SnGe5N8 (F-43m); PET-OMAD-S (machine-learned potential); bulk modulus: 221 GPa
AgCa2AlTe4 (I-42m); DFT-PBEsol; average volume per atom: 36.0 A^3/atom
Sc5BiTe4 (Immm); DFT-PBEsol; DOS within ~0.2 eV of E_F: 0.645 states/eV per atom
CaLaNi2Si4 (Amm2); PET-OMat-S (machine-learned potential) (remark: without LO-TO splitting); ω_max(Γ): 384 cm^-1
ZrAlNi6 (P4/mmm); DFT-r2SCAN; ρ: 8.218 g/cm3; average distance from each atom to its closest neighbor: 2.508 Å; lattice parameter a: 5.123 Å; c-axis lattice parameter: 3.621 Å; mean bond length between the Al site and its 12 nearest neighbours: 2.530 Å
V2B (I4/mcm), at 5 GPa; DFT-r2SCAN; volume strain ε_V: -1.873 %
CaAg2S2 (P-3m1); r²SCAN+rVV10; E_f: -1.07 eV/atom
KMnC3N3 (Fm-3m); DFT-PBEsol; total magnetic moment per atom: 0.12 Bohr magnetons per atom